AgTlTe (010) in Pnma, 4.9 Å film by PBE (remark: doubtful: the cells may differ in a second way, such as a distortion that only some of them made, so their differences needn't come from the stated change) -> calculated smallest direct gap 0.527 eV